Calculations on W at the Ga position in monoclinic gallium oxide (charge 0, spin 3/2, on the Ga site with 6 O at a mean 2.00 Å, about Cs symmetry, nucleus: Ga with 4 O at 1.83 to 1.86 Å, 3.36 Å from the atom with the most spin, mean of 2 alike) with DD-PBE0 on HSE06 geometries (remark: the isotropic part lacks core polarization) yield a ⁶⁹Ga isotropic hyperfine coupling of 24.0 MHz and a dipolar hyperfine coupling T(⁶⁹Ga) (A∥ = A_iso + 2T) of 0.88 MHz.
With r2SCAN with semicore states, we obtain for an In atom (bonded to 5 O at 2.06 to 2.62 Å) in non-crystalline In–Ga–Zn oxide with [In]:[Ga]:[Zn] = 2:3:1 (defect-free quenched configuration #3) (remark: such values missed their lab check, which had only other elements; a learned potential made the glass) a ¹¹⁵In C_Q of 581 MHz.